RbCl3 in R-3m, in the KCl3 lattice / PBEsol (remark: doubtful) / mean distance d_avg of the 6 nearest atoms from the Rb site 3.158 Å